First-principles data

hexagonal tungsten carbide, Ru-on-W substitution ($\mathrm{Ru_{W}}$), 1 in 18 by GGA-PBEsol => substitutional energy 1.2 eV
AgZn2GaSe4 (Pm), S substituting for Se (next to 1 Ga and 3 Zn), 1 in 16 by PET-OMat-S (machine-learned potential) => substitutional energy 0.0 eV
SnTi$_3$ (Pm$\bar{3}$m), In-on-Sn substitution ($\mathrm{In_{Sn}}$), 1 in 8 by r²SCAN => substitutional energy 0.5 eV
AlGa$_2$In$_5$N$_8$ (P3m1), O-on-N substitution ($\mathrm{O_{N}}$) (site 2 of 8), 1 in 24 by SevenNet-l3i5 (machine-learned potential) => substitutional energy -2.4 eV
AlZr$_5$C$_2$ (P$\bar{6}$m2), Pb-on-Al substitution ($\mathrm{Pb_{Al}}$), 1 in 4 by GGA-PBEsol => substitutional energy -0.5 eV
Al$_2$Ga$_3$B$_3$P$_8$ (P222), Ge-on-Ga substitution ($\mathrm{Ge_{Ga}}$) (site 2 of 2), 1 in 6 by r2SCAN+D3(BJ) (remark: doubtful: it includes the strain energy of another functional's geometry) => substitutional energy 1.6 eV
FeLiCsS$_2$ (Cmme), P-on-S substitution ($\mathrm{P_{S}}$), 1 in 12 by GGA-PBEsol (remark: doubtful: the cells may be in different spin or electronic states, so their differences needn't come from the stated change) => substitutional energy 1.6 eV
Ga$_3$In$_5$PAs$_7$ (Pmm2), Zn-on-Ga substitution ($\mathrm{Zn_{Ga}}$) (next to 3 As and 1 P), 1 in 6 by MS-B86bl (remark: doubtful: it includes the strain energy of another functional's geometry) => substitutional energy 0.7 eV
CuAlTe2 (I-42d), Ge substituting for Cu, 1 in 8 by PBEsol+D3(BJ) (remark: doubtful: it includes the strain energy of another functional's geometry) => substitutional energy 2.3 eV
Sn$_3$GaAg$_4$Sr$_2$ (C222), Sb-on-Sn substitution ($\mathrm{Sb_{Sn}}$) (4-fold site), 1 in 9 by HSE (remark: doubtful: it includes the strain energy of another functional's geometry) => substitutional energy -0.3 eV
AuBa$_2$Te$_2$F$_2$ (P$\bar{4}$m2), I-on-Te substitution ($\mathrm{I_{Te}}$), 1 in 8 by HSE (remark: doubtful: it includes the strain energy of another functional's geometry) => substitutional energy -1.4 eV
TaZrC$_2$ (P3m1), Hf-on-Ta substitution ($\mathrm{Hf_{Ta}}$) (site 2 of 3), 1 in 9 by r2SCAN+SOC (remark: doubtful: it includes the strain energy of another functional's geometry) => substitutional energy -0.9 eV